DFT results

boron-doped β-Ga2O3 (C2/m) at a doping level of 6.3×10²⁰ cm⁻³ (1.67% of the gallium sites), periodic array of neutral dopants, site beside 4 O, at the undoped r2SCAN lattice, site symmetry m, no spin-orbit coupling
functional: LAK on r²SCAN geometries
remark: not checked against measurements; another form is close in energy, and other methods may prefer it
computed VBM-referenced mean energy of the in-gap impurity band (IB): 0.16 eV
computed lower edge of the in-gap impurity band relative to the VBM: 0.14 eV
computed E_top − E_VBM for the impurity band in the gap: 0.17 eV
degree of filling of the impurity band in the forbidden gap: 100 %
B contribution to the impurity band in the band gap: 0.0 %
fraction of the in-gap impurity band localized on the nearest neighbors of B: 55 %

AlP (F-43m) at 6.25% Ge occupancy of the P site (1.5×10²¹ Ge atoms per cm³), periodic array of neutral dopants, at the undoped r2SCAN lattice, no spin-orbit coupling
functional: r2SCAN
remark: not checked against measurements; its carriers are neither clearly free nor bound; the valence band edge is ill-defined
computed VBM-referenced mean energy of the in-gap impurity band (IB): 0.17 eV
computed lower edge of the in-gap impurity band relative to the VBM: -0.12 eV
computed E_top − E_VBM for the impurity band in the gap: 0.45 eV
degree of filling of the impurity band in the forbidden gap: 76 %
Ge contribution to the impurity band in the band gap: 30 %
fraction of the in-gap impurity band localized on the nearest neighbors of Ge: 16 %

2H-MoSe2 (P63/mmc) with Ge on 2.08% of the Se sites (6.7×10²⁰ cm⁻³), bulk layered crystal, periodic array of neutral dopants, at the undoped r2SCAN+rVV10 lattice, no spin-orbit coupling
functional: r²SCAN on r²SCAN+rVV10 geometries
remark: not checked against measurements; the valence band edge is ill-defined
computed VBM-referenced mean energy of the in-gap impurity band (IB): 0.44 eV
computed lower edge of the in-gap impurity band relative to the VBM: 0.38 eV
computed E_top − E_VBM for the impurity band in the gap: 0.56 eV
degree of filling of the impurity band in the forbidden gap: 0.0 %
Ge contribution to the impurity band in the band gap: 27 %
fraction of the in-gap impurity band localized on the nearest neighbors of Ge: 26 %